Computed values

(-111)-oriented monoclinic HfO₂ after surface hydroxylation (2.3 × 10¹⁴ terminal and 2.3 × 10¹⁴ bridging OH groups/cm²), N atom (in C10H24MoN3; bonded to C and Mo, and to Hf of the surface) of the adsorbed product of the step O-H* + Mo(NtBu)2(NMe2)2 → O-Mo(NtBu)2(NMe2)* + HNMe2, adsorption density 0.76 nm⁻² | r²SCAN on r²SCAN+rVV10 geometries (remark: the product may have lower forms) | N Bader charge (ground state): -1.22 e | q_Bader(N) with the core hole (hole charge included): -1.15 e | extra electrons in the adsorbate's Bader volumes with the core hole relative to the ground state (overestimate of charge transfer): 0.31
SiC in P6₃mc, substitutional N on the C site at the (5,3) triple Shockley stacking fault on the (0001) plane, 4H polytype, Zhdanov stacking sequence running towards the silicon face, in the +1 charge state | r²SCAN (VASP) | nitrogen Bader net charge at the nearest site to the fault plane: -2.3 e | minimum N–Si separation for the site nearest the fault plane: 1.908 angstrom | distance of the N atom from its nominal position when occupying the site nearest the fault plane: 0.00 angstrom | Bader charge of N far from the fault: -2.3 e | shortest N–Si bond length far from the fault: 1.908 angstrom | distance of the N atom from its ideal site in the bulk-like region far from the fault: 0.00 angstrom
β-Si₃N₄(0001) slab terminated by 6.0 NH₂ and 6.0 NH per square nanometer of surface, surface N atom (bonded to 2 Si, and to Hf of the adsorbate; 1.4 Å below the adsorbate-free surface's top heavy atom) beside the adsorbed product of the step N-HfCl(NH2)2* + NH3 → N-Hf(NH2)3* + HCl (earlier: HfCl4 binds at N-H and loses Cl as HCl, then NH3 replaces the grafted group's Cl with NH2, releasing HCl (twice)), adsorption density 0.67 nm⁻² | r²SCAN on r²SCAN+rVV10 geometries (remark: the product may have lower forms) | N Bader charge (ground state): -2.17 e | q_Bader(N) with the core hole (hole charge included): -1.64 e
bare Al(111), N atom (in C6H18HfN3; bonded to 2 C and Hf; one of 2 alike) of the adsorbed product of the step Hf(NMe2)4 → Hf(NMe2)3* + NMe2*, coverage 0.91 per nm² | r²SCAN on r²SCAN+rVV10 geometries (remark: the product may have lower forms; the hole is probably overscreened in this small cell) | q_Bader(N) with the core hole (hole charge included): -1.20 e | extra electrons in the adsorbate's Bader volumes with the core hole relative to the ground state (overestimate of charge transfer): 0.70
AlN(0001), with NH2 on three in four of the top Al atoms and NH3 on the rest, surface N atom (bonded to 2 H and Al, and to Al of the adsorbate; accepting an H bond from N, donating 2 H bonds to N; 0.1 Å above the adsorbate-free surface's top heavy atom) beside intact adsorbed AlMe3, coverage 1.00 per nm² | r²SCAN on r²SCAN+rVV10 geometries (remark: the slab has an unscreened polarization field) | N Bader charge (ground state): -1.75 e | q_Bader(N) with the core hole (hole charge included): -1.51 e
pristine TiN (100) facet, N atom (in C6H18HfN3; bonded to 2 C and Hf) of the adsorbed product of the step Hf(NMe2)4 → Hf(NMe2)3* + NMe2*, adsorption density 0.86 nm⁻² | r²SCAN on r²SCAN+rVV10 geometries (remark: the program warned about the relaxation's electronic state; the product may have lower forms) | N Bader charge (ground state): -1.32 e
pristine RuAl (110) facet, N atom (bonded to 3 C and Al) of intact adsorbed AlH3(NMe3), adsorption density 1.00 nm⁻² | r²SCAN on r²SCAN+rVV10 geometries (remark: partly dissociated, with a bond stretched by over 18%) | N Bader charge (ground state): -1.27 e
bare Ru(0001), N atom (in C6H6N; bonded to H and C, and to Ru of the surface) of the adsorbed product of the step aniline → NHPh* + H* (aniline dissociates at a bond to H), coverage 0.99 per nm² | r²SCAN on r²SCAN+rVV10 geometries (remark: the product may have lower forms) | N Bader charge (ground state): -1.20 e | q_Bader(N) with the core hole (hole charge included): -1.20 e | extra electrons in the adsorbate's Bader volumes with the core hole relative to the ground state (overestimate of charge transfer): 0.74
BN in F-43m, Si_{B}, charge -1, atom: N with 3 B at 1.51 to 1.57 Å and 1 Si at 1.69 Å, 1.7 Å from the defect | DFT (r2SCAN) | net Bader charge on N in the ground state: -2.30 e | Bader charge difference Δq of N (defective minus pristine crystal): -0.11 e
adsorbate-free CoSi₂(111) cut to expose an intact Si-Co-Si sandwich layer, N atom (bonded to 2 C and Zr) of intact adsorbed Zr(NMe2)4, adsorption density 0.91 nm⁻² | r²SCAN on r²SCAN+rVV10 geometries (remark: the hole is probably overscreened in this small cell) | q_Bader(N) with the core hole (hole charge included): -1.19 e | extra electrons in the adsorbate's Bader volumes with the core hole relative to the ground state (overestimate of charge transfer): 0.70
GaN, Sn_{Ga}-Fᵢ complex, in the q = 0 charge state | DFT (r2SCAN) | N Bader charge averaged over 3 atoms located 2.0 Å from the center of the defect: -1.60 e | Ga Bader charge averaged over 2 atoms located 2.5 Å from the center of the defect: 1.69 e | atoms-in-molecules (AIM) charge of one gallium atom 2.7 Å from the defect's center: 1.61 e | atoms-in-molecules (AIM) charge of one gallium atom 2.8 Å from the defect's center: 1.61 e | N Bader charge averaged over 3 atoms located 3.0 Å from the center of the defect: -1.59 e | atoms-in-molecules (AIM) charge of one nitrogen atom 3.1 Å from the defect's center: -1.60 e
TiN(001)/m-HfO₂(010)/TiN(001) stack with 3.7 extra O atoms per nm², N atom (bonded to 5 Ti at 2.08 to 2.17 Å and 1 Al at 2.28 Å; bonded to the added Al; 2.1 Å into the electrode from the electrode's outer plane) at Al on Ti's site (in the electrode's outer plane) in a stack | DFT (r2SCAN) (remark: one small model of the interface) | N Bader charge (ground state): -1.84 e
AlAs in F-43m, N on As's site at the intrinsic stacking fault on (111), charge 0 | DFT (r2SCAN) | nitrogen Bader net charge at the nearest site to the fault plane: -2.46 e | distance between nitrogen and its closest atom, for N on the site nearest the fault plane: 2.026 angstrom | Bader charge of N far from the fault: -2.46 e | nearest-neighbor distance of N far from the fault: 2.023 angstrom | V_rel (far from the fault): -34.4 Å3
bare Co(0001), N atom (bonded to H and 2 C, and to Co of the surface) of intact adsorbed pyrrole, coverage 1.19 per nm² | r²SCAN on r²SCAN+rVV10 geometries | N Bader charge (ground state): -1.23 e | q_Bader(N) with the core hole (hole charge included): -1.24 e | extra electrons in the adsorbate's Bader volumes with the core hole relative to the ground state (overestimate of charge transfer): 0.76
bare W(110) surface, N atom (in C8H23HfN4; bonded to 2 C and Hf, and to W of the surface; one of 3 alike) of reacted Hf(NMe2)4 (split into C8H23HfN4 (on W) and H (on W)), adsorption density 0.88 nm⁻² | r²SCAN on r²SCAN+rVV10 geometries (remark: other products may be lower) | N Bader charge (ground state): -1.29 e | q_Bader(N) with the core hole (hole charge included): -1.22 e | extra electrons in the adsorbate's Bader volumes with the core hole relative to the ground state (overestimate of charge transfer): 0.60 | difference between the highest and lowest initial-state N 1s shifts of like atoms: 0.30 eV
Si2N2O in Cmc21, F on O's site next to P on Si's site, charge -2 | DFT (r2SCAN) | N Bader charge averaged over 2 atoms located 1.7 Å from the center of the defect: -2.20 e | atoms-in-molecules (AIM) charge of one nitrogen atom 2.2 Å from the defect's center: -2.21 e | Si Bader charge averaged over 2 atoms located 2.7 Å from the center of the defect: 3.09 e | atoms-in-molecules (AIM) charge of one silicon atom 3.0 Å from the defect's center: 3.12 e | Si Bader charge averaged over 2 atoms located 3.1 Å from the center of the defect: 3.12 e | atoms-in-molecules (AIM) charge of one silicon atom 3.2 Å from the defect's center: 3.11 e